First-principles data

| crystal | space group | system | theory | remark | result |
|---|---|---|---|---|---|
| MoP | P-6m2 | Be migration by the vacancy mechanism, on P's site, paired with a vacancy of P | optB86b-vdW on r2SCAN geometries | not checked against measurements; activation energies built on it missed their lab check | migration energy in the (001) plane 2.02 eV; upper bound on the 3D migration barrier 4.54 eV; peak energy of the highest impurity–vacancy exchange step, measured from the most strongly bound impurity–vacancy pair 0.96 eV |
| TiB2 (titanium diboride) | No. 191 | Be(i) diffusion | optB86b-vdW on r2SCAN geometries | not checked against measurements | migration energy in the (001) plane 0.44 eV; 3D migration barrier 1.23 eV; energy cost of the true interstitial over the most stable form, where it replaces a host atom on its site 0.15 eV; migration barrier for purely interstitial diffusion, without occupying a host lattice site 0.29 eV |
| Ta2C (tantalum hemicarbide) | No. 164 | Ge(i) diffusion | optB86b-vdW on r2SCAN geometries | not checked against measurements | migration energy in the (001) plane 3.50 eV; upper bound on the 3D migration barrier 4.55 eV; solution energy at the highest saddle point, relative to bulk Ge 7.99 eV; energy cost of the true interstitial over the most stable form, where it replaces a host atom on its site 0.38 eV; migration barrier for purely interstitial diffusion, without occupying a host lattice site 3.12 eV |
| Nb2N (diniobium nitride) | No. 162 | Be diffusion by exchange with a vacancy, substitutional on the Nb site, paired with V_Nb | PBEsol on r2SCAN geometries | not checked against measurements; activation energies built on it missed their lab check | migration energy in the (001) plane 2.62 eV; upper bound on the 3D migration barrier 3.09 eV; peak energy of the highest impurity–vacancy exchange step, measured from the most strongly bound impurity–vacancy pair 2.62 eV |
| diffusion of the interstitial O along the coincidence interface of Si-terminated CoSi2(111) with Si-terminated 3C-SiC(111) | - | 9:13 lattice match, 13.9° rotation, strains of 1.5% and 1.5% in SiC | PBEsol | the same calculation in r2SCAN missed its lab check; an idealized interface; some host atoms leave their sites in the lowest form | ΔEm ([-101]) 2.25 eV; ΔEm ([1-21]) 2.25 eV; lowest-direction migration energy relative to bulk 1.36 eV; migration barrier in the easiest direction minus the bulk's, plus the segregation energy -0.48 eV |
| NbSi2 (niobium disilicide) | No. 180 | Ag(i) diffusion | r2SCAN | not checked against measurements | 3D migration barrier 0.73 eV; solution energy at the highest saddle point, relative to bulk Ag 5.69 eV |
| diffusion of the interstitial B along the Σ5 (210)[001] symmetric tilt grain boundary in fluorite NiSi2 | - | - | PBEsol | not checked against measurements; a path might leave an antisite behind | ΔEm ([001]) 1.71 eV; ΔEm ([1-20]) 1.71 eV |
| ZrSi2 (zirconium disilicide) | No. 63 | Ti(i) diffusion, axis convention c < a < b | r2SCAN | not checked against measurements | migration barrier Em (∥ [100]) 1.91 eV; migration energy in the (010) plane 2.05 eV; upper bound on the 3D migration barrier 4.54 eV; solution energy at the highest saddle point, relative to bulk Ti 3.49 eV |
| IrSi | Pnma | Li migration by the vacancy mechanism, on Si's site, paired with a vacancy of Si, axes b < a < c | optB86b-vdW on r2SCAN geometries | not checked against measurements; activation energies built on it missed their lab check | migration barrier Em (∥ [010]) 0.78 eV; upper bound on the 3D migration barrier 1.52 eV; peak energy of the highest impurity–vacancy exchange step, measured from the most strongly bound impurity–vacancy pair 0.16 eV |
| ScAl | No. 221 | Au diffusion by exchange with a vacancy, substitutional on the Sc site, paired with V_Sc | r2SCAN | not checked against measurements; the whole cell distorts, so it may depend on the cell's size; an upper bound; activation energies built on it missed their lab check | 3D migration barrier 1.27 eV; peak energy of the highest impurity–vacancy exchange step, measured from the most strongly bound impurity–vacancy pair 0.83 eV |
| WSi2 (tungsten disilicide) | No. 139 | Bi diffusion by exchange with a vacancy, substitutional on the Si site, paired with V_Si | RPBE on r2SCAN geometries | not checked against measurements; activation energies built on it missed their lab check | migration energy in the (001) plane 1.07 eV; upper bound on the 3D migration barrier 1.94 eV; peak energy of the highest impurity–vacancy exchange step, measured from the most strongly bound impurity–vacancy pair 0.46 eV |
| NiAl (nickel monoaluminide) | No. 221 | Sb diffusion by exchange with a vacancy, substitutional on the Al site, paired with V_Al | optB86b-vdW on r2SCAN geometries | not checked against measurements; an upper bound; activation energies built on it missed their lab check | 3D migration barrier 2.10 eV; peak energy of the highest impurity–vacancy exchange step, measured from the most strongly bound impurity–vacancy pair 1.51 eV |
| rock salt magnesium oxide | - | Pd(i) diffusion, path: the lowest for long-range travel, charge +2 | r2SCAN | a doubtful electronic state; not checked against measurements | barrier height for migration 0.90 eV; ΔVm (> 0 if the migration barrier rises under compression) -1.4 Å³; strain derivative of the migration barrier for biaxial strain in the (001) plane (tensile positive), minimum over orientations -37 meV/%; biaxial strain sensitivity of the activation energy for migration, (001) plane, tension positive, signed maximum over orientations 48 meV/%; min. dE_m/dε over orientations (uniaxial stress ∥ [110], tensile ε > 0) -30 meV/%; upper limit over orientations of the slope of hopping barrier versus tensile strain, uniaxial loading along [110] 27 meV/% |
| HfB2 (hafnium diboride) | No. 191 | Rh(i) diffusion | RPBE on r2SCAN geometries | not checked against measurements | migration energy in the (001) plane 3.08 eV; upper bound on the 3D migration barrier 3.52 eV; energy cost of the true interstitial over the most stable form, where it replaces a host atom on its site 2.73 eV; migration barrier for purely interstitial diffusion, without occupying a host lattice site 0.35 eV |
| diffusion of the pair of substitutional Ag and a vacancy on Ru sites along the Σ5 (310)[001] symmetric tilt grain boundary in CsCl-type RuAl | - | - | RPBE | not checked against measurements | ΔEm ([001]) 2.58 eV |
| Ni2Si (dinickel silicide) | No. 62 | vacancy-mediated Ni self-diffusion, matrix self-diffusion, conventional cell with b < a < c | RPBE on r2SCAN geometries | not checked against measurements; activation energies built on it missed their lab check | migration energy in the (100) plane 0.99 eV; upper bound on the 3D migration barrier 1.24 eV |